DFT results

We ran DFT-r2SCAN on PdCoGe (Cmcm) and found that its cell volume per atom is 13.7 Å^3/atom. We ran DFT-r2SCAN on Cu3Pd4Ti (Im-3m) and found that its cell volume per atom is 13.7 Å^3/atom. When FeMnMgS3 (R3m) is calculated with r2SCAN+rVV10, the cell volume per atom is 16.6 Å^3/atom. When NiSn2Te3 (P4/mmm) is calculated with r2SCAN+rVV10, the cell volume per atom is 28.6 Å^3/atom. We ran DFT-r2SCAN on SnMgP2 (Pbam) and found that its cell volume per atom is 25.4 Å^3/atom. We ran r2SCAN+U on ReMgO3 (P-1) (no spin) and found that its cell volume per atom is 10.5 Å^3/atom. We ran DFT-r2SCAN on Cs3Au3Sn2 (R-3m) and found that its cell volume per atom is 40.3 Å^3/atom. We ran r2SCAN+rVV10 on Sc2HgSiO6 (C2/c) and found that its cell volume per atom is 12.1 Å^3/atom. When In2WO3 (P-1) is calculated with DFT-r2SCAN, the cell volume per atom is 16.4 Å^3/atom. We ran DFT-r2SCAN on NbIr2Ba3KO12 (R3m) and found that its cell volume per atom is 13.7 Å^3/atom. We ran DFT-r2SCAN on Cu2Mn (Pmma) and found that its cell volume per atom is 12.4 Å^3/atom. When OsNi3MgLi3O8 (P2) is calculated with r2SCAN+U, the cell volume per atom is 9.2 Å^3/atom. We ran r2SCAN+rVV10 on CPN3 (R32) and found that its cell volume per atom is 10.1 Å^3/atom. We ran SCAN on Sr3As2 (R-3c) and found that its cell volume per atom is 36.8 Å^3/atom. We ran DFT-r2SCAN on Zn4CuNi4Ta (R-3m) and found that its cell volume per atom is 12.3 Å^3/atom. We ran r2SCAN+rVV10 on MoNbAlO7 (C2/m) (no spin) and found that its cell volume per atom is 13.1 Å^3/atom. We ran r2SCAN+rVV10 on MgYSiH (Pnma) and found that its cell volume per atom is 16.4 Å^3/atom. When CuPI5 (P21) is calculated with HSE06+D3, the cell volume per atom is 33.4 Å^3/atom. When Zn5Ta3Ba (P-6m2) is calculated with DFT-r2SCAN, the cell volume per atom is 20.5 Å^3/atom. We ran DFT-r2SCAN on Ti2SrSi2 (I4/mmm) and found that its cell volume per atom is 21.0 Å^3/atom. When BeOsKH7 (P321) (no spin) is calculated with DFT-r2SCAN, the cell volume per atom is 10.6 Å^3/atom. We ran DFT-r2SCAN on CrTi3N (Pm-3m) and found that its cell volume per atom is 14.1 Å^3/atom. When WP2Se7 (P1) is calculated with r2SCAN+rVV10, the cell volume per atom is 25.7 Å^3/atom. When TcTi2O6 (Pnnm) is calculated with DFT-HSE06, the cell volume per atom is 10.5 Å^3/atom.